Crystal; Symmetry; System; Method; Remark; Result
GaAs (gallium arsenide); F-43m, cubic; Ti_Ga at the As core of the 90° Shockley partial dislocation, Burgers vector 1/6⟨112⟩, line along ⟨110⟩, glide plane (111), core structure: glide set, with the double-period reconstruction, one defect per 16.0 Å of line; DFT-r2SCAN; "not checked against measurements; includes the potential of a charged line, which depends on the cell"; charge transition level ε(-1/-2) at the dislocation core, relative to the bulk VBM 0.70 eV
SiC; F-43m; Ga on Si's site at the C core of the 90° Shockley partial, Burgers vector 1/6⟨112⟩, line along ⟨110⟩, glide plane (111), core structure: glide set, with the double-period reconstruction, one defect per 12.3 Å of line; DFT-r2SCAN; not checked against measurements; charge transition level ε(0/-1) in the bulk, relative to the VBM 0.17 eV
GaP (gallium phosphide); F-43m, cubic; interstitial Li at the perfect screw dislocation, Burgers vector 1/2⟨110⟩, line along ⟨110⟩, core structure: glide set, reconstructed with a double period, one defect per 15.4 Å of line; DFT-r2SCAN; not checked against measurements; "charge transition level ε(+1/0) at the dislocation core, relative to the bulk VBM 0.65 eV; charge transition level ε(0/-1) at the dislocation core, relative to the bulk VBM 0.88 eV"